First-principles data

Crystal & Space group & Method & Calculated band gap [eV] \\
\hline
triclinic NaBi$_{3}$O$_{10}$As$_{2}$ & P1 & DFT-HSE06 & 4.04 \\